First-principles data

Mg2IrH3 (space group #123) by DFT-r2SCAN → heat of formation -0.41 eV atom⁻¹